Computed values

LiAgC2N2 [R-3m] by DFT-PBEsol → min. optical phonon freq. at Γ (imag. as negative) 62.42 cm^-1, E_onset (α = 10 μm⁻¹) 1.882 eV, 589 nm reflectivity 29.08 %, n(589 nm) 2.575, imaginary part of the refractive index at 589 nm 1.320, n(193 nm) 2.312
HgHF [P4/nmm] by SevenNet-l3i5 (machine-learned potential) → min. optical phonon freq. at Γ (imag. as negative) -895.1 cm^-1
Hf2TaWCr8 [P-4m2] by MACE-MPA-0 (machine-learned potential) → min. optical phonon freq. at Γ (imag. as negative) 74.50 cm^-1
TaW2BC [Pmc2_1] by MACE-MPA-0 (machine-learned potential) → min. optical phonon freq. at Γ (imag. as negative) 46.23 cm^-1